elementary step SiH2I2* → SiHI2* + H* on RuSi(110) (CsCl structure, Ru/Si termination) precovered with 14.4 Si nm⁻², supercell area of 0.97 nm² by rev-vdW-DF2 (remark: not checked against measurements; the surface itself rearranges) -> surface reaction energy ΔE, each adsorbate in its own cell -0.60 eV
a-Ga-Zn-O (cation ratio Ga:Zn = 1:1), Zn atom (bonded to 4 O at 1.92 to 2.01 Å), non-defective cell, melt-quench realization 6 by HSE06 on r2SCAN geometries (remark: such values missed their lab check; a learned potential made the glass) -> ⁶⁷Zn quadrupolar coupling constant C_Q -14.4 MHz
Ga2O3 with an amorphous structure, Ga atom (bonded to 5 O at 1.91 to 2.03 Å), non-defective cell, melt-quench realization 6 by HSE06 on r2SCAN geometries (remark: such values missed their lab check; a learned potential made the glass) -> ⁷¹Ga quadrupolar coupling constant C_Q 16.4 MHz
amorphous InGaZnO4 (cooled at 3 K/ps), O vacancy with one H 4.1 Å away (charge 0; as H on metal; the missing O was bonded to 1 In, 1 Ga and 1 Zn; the metals nearest to the vacant site are In at 2.2 Å, Zn at 2.3 Å, In at 2.5 Å, Zn at 2.5 Å and Zn at 3.2 Å) by LAK on r2SCAN geometries (remark: not checked against measurements; a learned potential made the glass; the structure isn't a minimum in HSE06; it may ionize in a larger cell; this form is never the stable one in HSE06) -> standard deviation σ of the entire In, Ga and H hyperfine pattern in ESR 236.0 mT, RMS field spread σB of the whole In, Ga and H EPR hyperfine pattern about its center of gravity (largest single-nucleus contribution excluded) 64.9 mT, spin delocalization (participation ratio, fraction of the ~170-atom cell) 0.079
gaseous AlMe(SiH3), name: methyl(silyl)aluminium by binary-encounter-Bethe (BEB) theory on G0W0 levels//ωB97X-D3(BJ) (remark: not checked against measurements) -> ⟨σ_ion v⟩ for Maxwellian electrons at kT_e = 2 eV 8.8e-16 m³/s, ⟨σ_ion v⟩ for Maxwellian electrons at kT_e = 3 eV 5.1e-15 m³/s, ⟨σ_ion v⟩ for Maxwellian electrons at kT_e = 5 eV 2.6e-14 m³/s, ⟨σ_ion v⟩ for Maxwellian electrons at kT_e = 10 eV 1.1e-13 m³/s
a single W adatom on Mo(110) with Ir in a quarter of its top layer by transition-state theory on RPBE with r2SCAN+rVV10's prefactor (remark: not checked against measurements; the added element's arrangement is assumed) -> single-path hopping rate in the most favorable direction at 25 °C 1.1e-09 s⁻¹, single-path hopping rate in the most favorable direction at 100 °C 2.1e-05 s⁻¹, single-path hopping rate in the most favorable direction at 250 °C 1.7 s⁻¹, single-path hopping rate in the most favorable direction at 400 °C 870 s⁻¹
α-cristobalite SiO2(101) with 4.9 single silanols per nm², band of the Si-O stretch of O bonded to Hf and Si (mixed with the Hf-O stretch of O bonded to Hf and Si; one mode per cell) at the reacting site after the step O-HfCl3* + H → O-HfCl2* + HCl (earlier: HfCl4 binds at O-H and loses Cl as HCl), 1.6 nm² cell by PBEsol (remark: such values missed their lab check in r2SCAN+rVV10; the product may have lower forms) -> harmonic frequency 1013 1/cm
[NbO(C2H3O2)(C2H4O2)(OH)2(H2O)] in water, distorted octahedral, singlet, ligand bound by 2 carboxyl O, protonated at carboxyl O; ligand, in any protonation state: acetate by ωB97M-V/SMD//B3LYP-D4 with no outer waters -> smallest Wiberg index between niobium and a coordinated carboxyl oxygen 0.21, maximum bond order (Wiberg) between Nb and a coordinated carboxyl O 0.46, Nb–oxo Wiberg bond index 1.88, WBI_min(Nb–OH) 0.84, largest Wiberg index between niobium and any coordinated OH⁻ 0.87, Wiberg bond order between Nb and coordinated water 0.29
a-In-Zn-O (cation ratio In:Zn = 5:1), O atom (neighbours In at 2.10 Å (which has 5 O), In at 2.11 Å (6 O), In at 2.15 Å (5 O)), undefected host, quenched structure no. 7, broadening width 1 eV, energies corrected to reproduce the experimental peak in ZnO by r2SCAN with a full core hole (remark: such values missed their lab check; a learned potential made the glass) -> oxygen K-edge XAS onset (0.25 Mb cross-section threshold) 531.09 eV, O K-edge XAS intensity-weighted average energy (IWAE, 528–548 eV) 538.31 eV, oxygen K-edge absorption peak energy (1st of 3 peaks) 532.9 eV, energy of the 2nd of 3 peaks in the O K-edge XANES 537.5 eV, hν at O K-edge XAS peak 3 of 3 544.0 eV
hafnon (hafnium silicate), N substituting for O paired with N substituting for O, charge +1, spin 1/2, about C1 symmetry, nucleus: Hf with 7 O at 2.09 to 2.28 Å and 1 N at 2.39 Å, 3.27 Å from the atom with the most spin by PBEsol on HSE06 geometries (remark: a lower, rearranged state exists) -> spin-up minus spin-down electron count in the atom's Voronoi cell 0.031 electrons
Ge(111) with a single hydrogen atom chemisorbed on each first-layer germanium atom, etch step (*Ge)3Ge(OH) + H2O(g) + NH3(g) → (*Ge)2Ge(OH)2 + *GeH + NH3(g) (H2O breaking the Ge-Ge back bond, with NH3 as the proton's relay), cell area 1.25 nm² by rev-vdW-DF2//r2SCAN+rVV10 (remark: not checked against measurements) -> combined adsorption energy E_ads of both molecules in the pre-reaction complex (negative if favourable) -0.87 eV, relative energy of the separated products (separated reactants = 0) 0.75 eV, reaction energy from separated reactants to separated products at the most favorable site found 0.68 eV, ΔE_rxn from isolated reactants to adsorbed products (before desorption) 0.54 eV, desorption energy E_des of the volatile product 0.21 eV
magnesium oxide, Na substituting for Mg paired with N substituting for O, charge +1, spin 1/2, about Cs symmetry, nucleus: Na with 5 O at 2.20 to 2.23 Å and 1 N at 2.70 Å, part of the defect, 2.7 Å from the atom with the most spin by DD-PBE0 on HSE06 geometries (remark: this charge is never the stable one; the isotropic part lacks core polarization) -> ²³Na Fermi contact term -1.00 MHz, anisotropic HFCC b for Na-23 (A_parallel = a + 2b) 0.61 MHz
freestanding ZrO2 membrane with (-111) faces and 5 cation layers, derived from the monoclinic P21/c polymorph, 6 H2O adsorbed on each surface per 44 Å² cell by r2SCAN+rVV10 (remark: not checked against measurements) -> tensile (+) or compressive (−) surface stress along the cell's 6.76 Å axis 1.64 N/m, surface stress component perpendicular to the 6.76 Å axis (positive in tension) 1.08 N/m, absolute off-diagonal component of the surface stress tensor, with one axis along the 6.76 Å cell edge 0.27 N/m
amorphous Ga-Zn oxide (Ga:Zn = 1:5), O atom (neighbours Zn at 1.90 Å (which has 4 O), Zn at 1.94 Å (3 O), Zn at 2.01 Å (4 O), Zn at 2.06 Å (3 O); 2.82 Å from the defect) at an O vacancy (charge 0; the missing O was bonded to 4 Zn; nearest metals Zn at 1.5 Å, Zn at 1.7 Å, Zn at 2.0 Å, Zn at 2.1 Å and Zn at 2.8 Å), 1 eV broadening, energy scale calibrated to ZnO's measured peak by r2SCAN with half a core hole (remark: such values missed their lab check; a learned potential made the glass) -> oxygen K-edge XAS onset (0.25 Mb cross-section threshold) 531.27 eV, O K-edge XAS intensity-weighted average energy (IWAE, 528–548 eV) 538.82 eV, oxygen K-edge absorption peak energy (1st of 3 peaks) 537.1 eV, energy of the 2nd of 3 peaks in the O K-edge XANES 542.8 eV, hν at O K-edge XAS peak 3 of 3 545.1 eV
scission by HF(aq) with HCl(aq) of the Si–N bond in the Si(OH)3-NHSi(OH)3 cluster model of SiN_x, extra explicit H2O: 3, etchant: 1 mol/L, preassociated, mechanism: associative by ωB97M-V/C-PCM//B3LYP-D4 (remark: this method missed its lab check; the change with temperature is unreliable; ωB97M-V's Si-N barriers are far below those from measured etch rates) -> log10 of the per-bond transition state theory rate in s⁻¹ at 80 °C with 1 M preformed etchant complex 10.5
gas-phase abstraction Ru(C6H6)(chd) + F → Ru(cyclo[CH2CHCHCHCHCH])(C6H6) + HF, chd: 1,3-cyclohexadiene by PW6B95-D3(BJ)//ωB97X-D3(BJ) (remark: the same calculation in ωB97M-V missed its lab check on transition metals' reaction enthalpies) -> enthalpy of reaction at 298 K -211.8 kJ/mol
fluorinated monoclinic HfO2(-111), with 18.3 F per nm², C atom (bonded to 3 H and C; C-C 1.51 Å; one of 3 alike) of intact adsorbed Si(OEt)4, coverage 0.76 per nm² by r2SCAN ΔSCF on r2SCAN+rVV10 geometries (remark: its lab check passed, but had no case like this; the surface is metastable, as it has a lower form; a bond of the surface opens) -> BE(C 1s) relative to E_vac of the surface prior to adsorption (single-line experimental calibration) 291.94 eV
defect complex of an oxygen vacancy and an added nitrogen atom near the a-Al2O3/a-InGa3Zn2O8 heterointerface, 0.8 angstroms inside the InGa3Zn2O8 (amorphous) from interface 2 by HSE06 (remark: one site in one model; the passivant doesn't stay bonded at the defect) -> nearest-neighbour distance of the N atom (N–O), q = +4 1.323 Å, IAO charge of the N atom, charge state +4 0.13 e, maximum on-site spin moment from Hirshfeld partitioning, on N, charge state +4 0.63 Bohr magnetons
RhF6(a) → RhF5(a) + F(a) on the Rh(111) surface with a preadsorbed oxygen density of 9.9 atoms/nm², supercell area of 1.01 nm² by r2SCAN+rVV10//rev-vdW-DF2 (remark: the same calculation in rev-vdW-DF2 missed its lab check on clean surfaces' barriers; the energy of spin polarization is rev-vdW-DF2's; the layer rearranges into a higher form than its reference, and a lower one may exist; the barrier may be too high, as the path starts above the reactants' lowest state; the search may have missed a lower arrangement of the layer; no saddle was found on the path; the slab's lower magnetic state isn't used) -> E_max(proposed path) − E(adsorbed reactant) 1.17 eV
diamond cubic Si [Fd-3m], Bi on Si's site next to interstitial Si, net spin 1 μB at charge +2 and 0 μB at charge +1, in a metastable form at charge +2 by HISS (remark: one charge is never the lowest (negative U); the pair isn't bound at some charges; this method missed its lab check) -> E(2+/+) - E_VBM 0.28 eV, E_CBM - E(2+/+) 1.14 eV
the reaction Ru(chd)(CO)3* + O* → Ru(CO)3* + cyclo[CH(O)CH2CH2CHCHCH]* on Ru(10-11), chd: 1,3-cyclohexadiene by r2SCAN+rVV10//rev-vdW-DF2 (remark: this method puts whole depositions too far uphill; a ligand is bound by another atom than usual) -> surface reaction energy ΔE, each adsorbate in its own cell 0.67 eV
gallium arsenide, Si substituting for Ga paired with C substituting for As, charge 0, C3v symmetry, local vibrational mode: the 3rd highest of 4, 2-fold degenerate by PBEsol at r2SCAN's lattice -> harmonic mode frequency ω (64-site supercell, Brillouin zone sampled at one point) 339 1/cm
niobium [Im-3m, cubic], F at a vacancy trap site, equilibrated vacancies, P_HF = P_H2 = 1 bar, provided no compound phase forms by r2SCAN+rVV10 on rescaled r2SCAN geometries (remark: not checked against measurements) -> base-10 logarithm of the solid solubility of fluorine at 100 °C in atoms per matrix atom -25.7, base-10 logarithm of the solid solubility of fluorine at 400 °C in atoms per matrix atom -15.8, base-10 logarithm of the solid solubility of fluorine at 800 °C in atoms per matrix atom -11.1
Tl-doped 4H-SiC (P6₃mc, 1.3×10²¹ cm⁻³, 2.78% of Si sites substituted), neutral dopant in a periodic supercell, hexagonal site with 4 C neighbors, undoped r2SCAN lattice parameters, 3m site symmetry, without SOC by TASK on r2SCAN geometries (remark: not checked against measurements; another form is close in energy, and other methods may prefer it; its carriers are neither clearly free nor bound; the valence band edge is ill-defined) -> calculated average minority-spin in-gap impurity band energy relative to the VBM 0.38 eV, calculated low-energy edge of the spin-minority impurity band (IB) in the forbidden gap, measured from the VB top 0.10 eV, calculated top of the minority-spin in-gap impurity band relative to the VBM 0.58 eV, electron filling of the in-gap impurity band (minority spin) 20 %, in-gap IB weight on Tl (minority spin, ↓) 16 %, weight of the minority-spin in-gap impurity band on the neighbors of Tl 36 %